crystal; space group; case; theory; remark; result
hydroxylated α-Al2O3(0001) (15.3 bridging OH/nm²); -; "Al atom (in C2H6Al; bonded to 2 C, and to 2 O of the surface) of the adsorbed product of the step O-H* + AlMe3 → O-AlMe2* + CH4, coverage 0.73 per nm²"; PBEsol ΔSCF on r²SCAN+rVV10 geometries; "its lab check passed, but had no case like this; its calibration, in a metal, may not carry over; the product may have lower forms"; BE(Al 2p3/2) relative to E_vac of the surface prior to adsorption (single-line experimental calibration) 76.74 eV
α-cristobalite SiO2(101) with 4.9 single silanols per nm²; -; "band of the Si-O stretch of OH bonded to Si (mixed with the motion of the slab's own bonds; one mode per cell) at the reacting site after the step O-HfCl3* + N2H4 → O-HfCl2(NHNH2)* + HCl (earlier: HfCl4 binds at O-H and loses Cl as HCl), 1.6 nm² cell"; r²SCAN+rVV10; the product may have lower forms; "mean length of the bonds involved in the stretch 1.614 Å; Cartesian force constant of the bonded pair projected onto the bond axis 28.3 eV/Å²; band composition (share of the assigned motion) 78 %"
layer of O adatoms on the (0001) surface of Co; -; 0.85 nm² cell; rev-vdW-DF2; not checked against measurements; "mean reaction energy per adsorbate for forming the adlayer from O2(g), at 1.2 nm⁻² -2.76 eV; mean reaction energy per adsorbate for forming the adlayer from O2(g), at 4.7 nm⁻² -2.78 eV; mean reaction energy per adsorbate for forming the adlayer from O2(g), at 7.1 nm⁻² -2.57 eV; mean reaction energy per adsorbate for forming the adlayer from O2(g), at 9.4 nm⁻² -2.43 eV; mean reaction energy per adsorbate for forming the adlayer from O2(g), at 11.8 nm⁻² -2.28 eV; mean reaction energy per adsorbate for forming the adlayer from O2(g), at 14.1 nm⁻² -2.13 eV"
uncovered (111) face of platinum; -; "O atom (in Cl2MoO; bonded to Mo) of the adsorbed product of the step MoO2Cl2 → MoOCl2* + O*, coverage 0.94 per nm²"; PBEsol ΔSCF on r²SCAN+rVV10 geometries; "its lab check passed, but had no case like this; the program warned about the relaxation's electronic state; the product may have lower forms"; oxygen 1s electron binding energy below the Fermi level after calibration against a single experimental peak 530.26 eV
shorted capacitor of monoclinic (P21/c) Hf0.5Zr0.5O2 (001) between Ti-ended TiN(111) electrodes; -; 8 cation planes thick, ordered alloy, clamped to the polar phase's lattice, twofold axis a along the polar phase's long axis, rock-salt TiN strained to fit the film, abrupt single-domain model; spin-polarized r²SCAN+rVV10 on geometries relaxed without spin; "not checked against measurements; the reference film became distorted at an interface"; relative energy (same capacitor with a polar film = 0) 19 meV per formula unit
the reaction AlH2(Cp)* → AlH(Cp)* + H* on Al-terminated γ-TiAl(110); -; -; RPBE//rev-vdW-DF2; "a bond is so stretched that an adsorbate may be little more than its pieces; the saddle has no imaginary mode on a rigid slab; the path may not begin at the reactant's pose"; activation barrier relative to the adsorbed reactant 0.23 eV
amorphous phase of In-Ga-Zn-O with 2:1:1 cation stoichiometry; -; "In atom (bonded to 5 O; 2.67 Å from the defect) at an O vacancy holding one H (charge +1; as H on metal; the missing O was bonded to 3 In and 1 Zn; nearest metals In at 1.9 Å, In at 2.5 Å, Zn at 2.6 Å, In at 2.7 Å and In at 3.3 Å)"; LAK on r²SCAN geometries; "such values missed their lab check, which had only other elements; a learned potential made the glass; includes a lasting rearrangement of the glass"; ¹¹⁵In quadrupolar coupling constant C_Q 250 MHz
transfer of one hydrogen atom from SiH4* to the surface, leaving SiH3*, on Co/Si-terminated CoSi(100) at an initial coverage of 20.5 Co* per nm²; -; 1.17 nm² cell; harmonic transition-state theory on RPBE//rev-vdW-DF2; "an adsorbed state may be short-lived; the barrier may be too low, as DFT didn't follow the whole path"; common logarithm of the rate constant of the back reaction in s⁻¹ per site, at 300 °C and unit coverages 4.9
4H-SiC(0001) with a monolayer of H (one on each outermost Si atom); -; etch step (*C)3SiH + Br(g) → (*C)3Si• + HBr(g) (Br• taking H), 0.98 nm² cell; HSE06-D3(BJ)//r²SCAN+rVV10; "not checked against measurements; on the hexagonally stacked one of this polytype's two terraces; without the halogen atom's spin-orbit coupling"; "initial-state adsorption energy E_ad (negative for binding) -0.60 eV; reaction energy from separated reactants to separated products 0.02 eV"
amorphous phase of In-Ga-Zn-O with 4:1:1 cation stoichiometry; -; "O atom (of a hydroxyl; neighbours In at 2.22 Å (which has 6 O), In at 2.28 Å (5 O), In at 2.30 Å (5 O); H at 1.007 Å; 1.01 Å from the defect) at interstitial H (charge +1; as a hydroxyl; nearest metals In at 2.7 Å, Ga at 2.7 Å, In at 2.7 Å, In at 2.8 Å and In at 2.9 Å), 1 eV broadening, energy scale calibrated to ZnO's measured peak"; r²SCAN with a full core hole; "not checked against measurements; a learned potential made the glass"; "cross section at the 1st of 2 maxima in the O K-edge NEXAFS spectrum 0.91 Mb; O K-edge XANES peak height (absolute cross section, 2nd of 2 peaks) 1.12 Mb"
gaseous CoS; -; name: cobalt monosulfide; ωB97X-D3(BJ); -; Co–S separation 1.979 Å
amorphous phase of In-Ga-Zn-O with 5:1:3 cation stoichiometry; -; O atom (bonded to 3 In and 1 Zn at 2.02 to 2.22 Å), defect-free, quenched sample 2; HSE06 on r²SCAN geometries; "such values missed their lab check; a learned potential made the glass"; NQCC C_Q for ¹⁷O 2.94 MHz
the reaction SiHN(CH3)2* → N(CH3)2* + SiH* on Si/Ti-terminated C54-TiSi2(131) (axes a < b < c); -; -; rev-vdW-DF2; not checked against measurements; Δ_rE for separately adsorbed species 0.10 eV
the gas-phase dissociative ionization e⁻ + Ru(CO)3(NMe3) → Ru(CO)3⁺ + NMe3 + 2 e⁻; -; -; PBE0-D3(BJ)//ωB97X-D3(BJ); not checked against measurements; thermochemical onset at 0 K 9.03 eV
InGaZnO4 quenched into the amorphous state at 270 K ps⁻¹; -; "O atom (bonded to 1 In and 3 Zn; to 1 In, 1 Ga and 2 Zn without the defect; 2.29 Å from the defect) at an O vacancy (charge 0; the missing O was bonded to 1 In, 1 Ga and 2 Zn; nearest metals Zn at 1.7 Å, Zn at 1.7 Å, Ga at 1.7 Å, In at 2.4 Å and In at 3.4 Å)"; DFT-r2SCAN; "not checked against measurements; a learned potential made the glass; includes a lasting rearrangement of the glass; with the core hole its sign may differ"; "initial-state O 1s core-level binding energy shift relative to the O average in the defect-free film -0.29 eV; change in the atom's initial-state O 1s binding energy on introducing the defect -0.63 eV"
gas-phase reaction Al(N(CH3)2)2(dmap) → AlH(N(CH3)2)(dmap) + CH3NCH2; -; dmap: 1-dimethylamino-2-propoxide; PBE0-D3(BJ); the same calculation in ωB97M-V missed its lab check on main-group barriers; "Eyring activation enthalpy at 298 K (single step) 209.5 kJ/mol; Eyring activation entropy at 298 K and 1 bar (single step) -7 J/(mol K)"
monoclinic ZrO2; P2_1/c; Ge_Zr defect; DFT-HSE06; "the carriers may be the host's own; a charge may not be stable"; most positive thermodynamically stable charge state 2 e
gas-phase reaction CH3N(CH3)CH2CHCH2 → N(CH3)2 + CH2CHCH2; -; -; a collision-limit estimate on ωB97M(2)//PBE0-D3(BJ) with Lindemann falloff; not checked against measurements; upper-limit log10 k (k in s⁻¹) at 300 °C with 100 Pa of N2 as bath gas -5.6
otherwise H-covered Si(110); -; "band of the bend of SiH bonded to Ge and two Si (mixed with the bend of SiH bonded to three Si; 2 modes per cell) at the reacting site after the step Cl* + H* → HCl(g) (at two bonded surface atoms (Si-Cl and Ge-H)), 1.3 nm² cell"; rev-vdW-DF2; "not checked against measurements; the product may have lower forms"; out-of-plane IR intensity per cell 1.8 km/mol
In–Sn pair (neutral atoms, isolated); -; lowest electronic state found, spin-unrestricted; scalar-relativistic r²SCAN; -; "number of spin-up minus spin-down electrons with the atoms 0.35 Å apart 3; number of spin-up minus spin-down electrons with the atoms 0.4 Å apart 3; number of spin-up minus spin-down electrons with the atoms 0.45 Å apart 3; number of spin-up minus spin-down electrons with the atoms 0.6 Å apart 1; number of spin-up minus spin-down electrons with the atoms 0.7 Å apart 1; number of spin-up minus spin-down electrons with the atoms 0.8 Å apart 1"
a-Si3N4 with 4.3 NH2/nm² and 4.3 NH/nm²; -; reaction N-H* + WOCl4 → N-WCl4(OH)*, 1.16 nm² cell; HSE06-D3(BJ)//r²SCAN+rVV10; "r2SCAN+rVV10 missed its lab check on barriers; its edge-sharing tetrahedra may be unusually reactive; one patch of a glass that a learned potential made; other bonds change too; the slab has a lower form"; energy of the transition state with respect to the separated reactants -0.98 eV
cubic BAs; F-43m; Sb on B's site, charge +2, no free-carrier scattering, 1e20 defects/cm³; r²SCAN + T-matrix and Boltzmann transport; this method missed its lab check on dopants that give free carriers; "average mass-only phonon-defect scattering rate at 1.5 THz 0.64 ns⁻¹; average mass-only phonon-defect scattering rate at 2 THz 2.7 ns⁻¹; average mass-only phonon-defect scattering rate at 3 THz 39 ns⁻¹; average mass-only phonon-defect scattering rate at 4 THz 130 ns⁻¹; average mass-only phonon-defect scattering rate at 6 THz 36 ns⁻¹; average mass-only phonon-defect scattering rate at 8 THz 52 ns⁻¹"
AlMe3 adsorbed on AlN(0001), with OH on three in four of the top Al atoms and H2O on the rest; -; coverage 1.00 per nm², intact; HSE06-D3//r²SCAN+rVV10; "not checked against measurements; the slab has an unscreened polarization field; the surface is metastable, as it has a lower form"; binding energy relative to ½ Al2Me6(g) (negative = more stable than the free dimer) -0.87 eV
gas-phase dissociative ionization e⁻ + Hf(NEt2) → Hf + NEt2⁺ (rearranged) + 2 e⁻; -; -; ωB97M-V//ωB97X-D3(BJ); "not checked against measurements; an atom's spin-orbit lowering may be too small"; thermochemical onset at 0 K 8.91 eV
gas-phase reaction NH3 + cyclo[OSiH2OSiH2OSiH2] → NH2SiH2OSiH2OSiH2OH; -; "second reactant: a molecular model of a siloxane ring of three Si; surface modeled: silica"; transition-state theory with Eckart tunneling on CCSD(T)//ωB97X-D3(BJ); not checked against measurements; "log₁₀ of the second-order rate constant (cm³ molecule⁻¹ s⁻¹) in the infinite-pressure limit at 100 °C -30.5; log₁₀ of the second-order rate constant (cm³ molecule⁻¹ s⁻¹) in the infinite-pressure limit at 200 °C -26.8; log₁₀ of the second-order rate constant (cm³ molecule⁻¹ s⁻¹) in the infinite-pressure limit at 300 °C -24.3; log₁₀ of the second-order rate constant (cm³ molecule⁻¹ s⁻¹) in the infinite-pressure limit at 400 °C -22.5"
Ge(100)-(2×1), with one F on each dimer atom; -; "etch step (*Ge)GeF3 + HF(g) → *GeH + GeF4(g) (HF breaking the last Ge-Ge back bond; once the site has reacted with 2 F2), 1.28 nm² cell"; rev-vdW-DF2//r²SCAN+rVV10; "r2SCAN+rVV10 missed its lab check on barriers; a higher saddle may lie on the way"; "barrier height ΔE‡ above the adsorbed pre-reaction complex 1.95 eV; energy of the transition state with respect to the infinitely separated reactants 1.40 eV"
excess Sn atom in non-crystalline Ti42Si8N50; -; relaxed from the largest voids, mean over sites; RPBE on r²SCAN geometries; "not checked against measurements; a learned potential made the glass; the glass settled further at some sites"; insertion energy relative to bulk Sn 1.08 eV
Al0.83Sc0.17N (wurtzite), Y content 16.7% of cation sites; -; stress-free, one quasi-random Al32Sc8Y8N48 cell, single domain; DFT-HSE06; not checked against measurements; "C11 279 GPa; C12 143 GPa; C13 126 GPa; C33 221 GPa; C44 92 GPa"
anti-aligned HfSe2-on-GaSe bilayer in the AbbA BaC registry; -; sites lettered from the bottom, anions in capitals, strained to a common lattice; rev-vdW-DF2; not checked against measurements; theoretical bandgap energy 0.57 eV
the reaction HCO* → CH* + O* on Co/Si-terminated CoSi2(110); -; -; r²SCAN+rVV10//rev-vdW-DF2; not checked against measurements; Δ_rE for separately adsorbed species -1.79 eV
amorphous In-Ga-Zn oxide (In:Ga:Zn = 1:3:2); -; "Ga atom (bonded to 5 O; 3.55 Å from the defect) at an O vacancy (charge +2; the missing O was bonded to 2 In and 1 Zn; nearest metals In at 2.2 Å, In at 2.5 Å, Zn at 2.7 Å, Ga at 3.4 Å and Ga at 3.5 Å)"; DFT-r2SCAN; "not checked against measurements; a learned potential made the glass; includes a lasting rearrangement of the glass; without the cell's charged background, about 0.2 eV higher per unit of positive charge; with the core hole its sign may differ"; "initial-state Ga 1s core-level binding energy shift relative to the Ga average in the defect-free film 0.17 eV; change in the atom's initial-state Ga 1s binding energy on introducing the defect 0.37 eV"
Mo(110) surface with a 1/2 ML (2×1) oxygen overlayer in threefold sites; -; "surface Mo atom (bonded to O and 10 Mo, and to C of the adsorbate; 1.0 Å below the adsorbate-free surface's top heavy atom) beside reacted ZnEt2 (split into C2H5Zn (on Mo) and C2H5 (on Mo)), coverage 0.89 per nm²"; RPBE ΔSCF on r²SCAN+rVV10 geometries; "its lab check passed, but had no case like this; other products may be lower"; "molybdenum 3d5/2 electron binding energy below the Fermi level after calibration against a single experimental peak 228.10 eV; Mo 3d5/2 core-level shift with respect to the substrate line 0.20 eV"